{"compound": "anatase (titanium dioxide)", "system": "-1% isotropic strain within the (001) plane", "method": "GGA-PBEsol", "strain energy Es [meV per atom]": 2.048, "average in-plane normal stress (+ tensile, − compressive) [GPa]": -2.747}
{"compound": "Cd2 S2 Se1 Zn1", "space_group": "Imm2, #44", "system": "uniaxial strain ∥ [100]: +3%", "method": "Stillinger-Weber (force field)", "strain energy Es [meV per atom]": 6.663, "uniaxial stress (+ tensile, − compressive) [GPa]": 2.933}
{"compound": "NbWMoSi6", "space_group": "Fmm2", "system": "+0.8% biaxial strain in the (001) plane", "method": "PET-MAD-S 1.6 (machine-learned potential)", "strain energy Es [meV per atom]": 2.609, "average in-plane normal stress (+ tensile, − compressive) [GPa]": 3.714}
{"compound": "ordered Cd0.5Zn0.5S", "space_group": "P6_3mc, #186", "system": "-2% isotropic strain within the (10-10) plane", "method": "MACE-MPA-0+D3(BJ) (machine-learned potential)", "strain energy Es [meV per atom]": 5.692, "average in-plane normal stress (+ tensile, − compressive) [GPa]": -2.032}
{"compound": "alpha-quartz SiO2", "space_group": "P3221", "system": "+3% biaxial strain in the (0001) plane", "method": "PBEsol+D3(BJ)-ATM", "strain energy Es [meV per atom]": 5.594, "average in-plane normal stress (+ tensile, − compressive) [GPa]": 2.275}
{"compound": "ordered Hf0.25Ti0.75N", "space_group": "C2/m, #12", "system": "+2.4% isotropic strain within the (100) plane", "method": "GFN1-xTB (tight binding)", "strain energy Es [meV per atom]": 12.93, "average in-plane normal stress (+ tensile, − compressive) [GPa]": 7.997}
{"compound": "Cd3Hg3S4Se2", "space_group": "Cm", "system": "+1.6% uniaxial strain along [100]", "method": "SevenNet-0 (machine-learned potential)", "strain energy Es [meV per atom]": 0.859, "uniaxial stress (+ tensile, − compressive) [GPa]": 0.626}
{"compound": "Fe1 Zn13", "space_group": "C2/m, #12", "system": "sheared by +1.5% between the [100] and [010] axes", "method": "PET-OMat-S (machine-learned potential)", "strain energy Es [meV per atom]": 0.443, "shear stress [GPa]": 0.674}
{"compound": "α-copper indium diselenide", "system": "uniaxial strain ∥ [110]: +1.6%", "method": "PBE+D4", "strain energy Es [meV per atom]": 1.137, "uniaxial stress (+ tensile, − compressive) [GPa]": 0.939}
{"compound": "ordered Mg0.5Zn0.5O", "space_group": "R-3m, #166", "system": "-4.5% isotropic strain within the (0001) plane", "method": "SevenNet-0 (machine-learned potential)", "strain energy Es [meV per atom]": 42.30, "average in-plane normal stress (+ tensile, − compressive) [GPa]": -16.48}
{"compound": "CrSe2 (chromium diselenide)", "system": "nanosheet, uniaxial ΔL/L0 = +2% along the in-plane direction orthogonal to a shortest lattice vector", "method": "SevenNet-l3i5 (machine-learned potential)", "strain energy Es [meV per atom]": 1.172, "σ2D (uniaxial, tensile positive) [N/m]": 0.539}
{"compound": "Sn4S7Se", "space_group": "R3m", "system": "-0.75% uniaxial strain along [1-100]", "method": "GGA-PBE", "strain energy Es [meV per atom]": 0.294, "uniaxial stress (+ tensile, − compressive) [GPa]": -0.464}
{"compound": "Ba2 La1 Nb1 O6", "space_group": "C2/m, #12", "system": "+0.75% isotropic strain within the (010) plane", "method": "GGA-PBEsol", "strain energy Es [meV per atom]": 1.105, "average in-plane normal stress (+ tensile, − compressive) [GPa]": 1.659}
{"compound": "MnO2 (manganese dioxide)", "space_group": "P4_2nm, #102", "system": "-1% isotropic strain within the (001) plane", "method": "PET-OMat-S+D3(BJ) (machine-learned potential)", "strain energy Es [meV per atom]": 2.156, "average in-plane normal stress (+ tensile, − compressive) [GPa]": -3.661}
{"compound": "Ga4 Na9", "space_group": "Cmcm, #63", "system": "under biaxial strain of -4.5% in the (001) plane, other dimensions fixed", "method": "PET-OMat-S (machine-learned potential)", "strain energy Es [meV per atom]": 15.63, "average in-plane normal stress (+ tensile, − compressive) [GPa]": -2.246}
{"compound": "Co3 Fe4 Pt1", "space_group": "P4/mmm, #123", "system": "under biaxial strain of +2% in the (100) plane, other dimensions fixed", "method": "PET-OMat-S (machine-learned potential)", "strain energy Es [meV per atom]": 10.45, "average in-plane normal stress (+ tensile, − compressive) [GPa]": 6.704}
{"compound": "Ca4 O5 Zn1", "space_group": "I4/mmm, #139", "system": "uniaxial strain ∥ [001]: +0.8%", "method": "PET-OMat-S (machine-learned potential)", "strain energy Es [meV per atom]": 0.430, "uniaxial stress (+ tensile, − compressive) [GPa]": 1.277}
{"compound": "Co1 Fe1", "space_group": "P-6m2, #187", "system": "sheared by +6.75% between the [0001] and [11-20] axes", "method": "MEAM (force field)", "remark": "not the ground state", "strain energy Es [meV per atom]": 10.84, "shear stress [GPa]": 4.350}
{"compound": "Ba2 Ga1 O6 Ta1", "space_group": "P4/mmm, #123", "system": "under biaxial strain of +2.4% in the (100) plane, other dimensions fixed", "method": "MACE-MPA-0 (machine-learned potential)", "strain energy Es [meV per atom]": 14.71, "average in-plane normal stress (+ tensile, − compressive) [GPa]": 6.645}
{"compound": "Bi1 Ge1 S4 Sb1", "system": "nanosheet, in-plane εxx = εyy = +0.8%", "method": "DFT-LDA", "strain energy Es [meV per atom]": 0.688, "average in-plane stress σ2D (+ tensile, − compressive) [N/m]": 0.856}
{"compound": "Al3 Ga1 In2 P6", "space_group": "Cm, #8", "system": "uniaxial strain ∥ [010]: -2%", "method": "PET-OMat-S (machine-learned potential)", "strain energy Es [meV per atom]": 3.131, "uniaxial stress (+ tensile, − compressive) [GPa]": -2.230}
{"compound": "S1 Se1 Zr1", "space_group": "P3m1, #156", "system": "uniaxial strain ∥ [11-20]: +1.2%", "method": "PBE+D3(BJ)", "strain energy Es [meV per atom]": 1.134, "uniaxial stress (+ tensile, − compressive) [GPa]": 1.345}
{"compound": "HfTiO4", "space_group": "I-4m2", "system": "-3% biaxial strain in the (100) plane", "method": "GGA-PBE", "strain energy Es [meV per atom]": 24.95, "average in-plane normal stress (+ tensile, − compressive) [GPa]": -10.79}
{"compound": "Sc2AlN3", "space_group": "P-3m1", "system": "-0.8% uniaxial strain along [0001]", "method": "GGA-PBE", "strain energy Es [meV per atom]": 1.021, "uniaxial stress (+ tensile, − compressive) [GPa]": -3.511}